crystal & system & method & theoretical smallest valence-to-conduction band gap at the same k-point [eV] \\
\hline
MgZnAsCl & sheet, biaxial in-plane strain ε = +1% & HSE06 hybrid DFT & 1.996 \\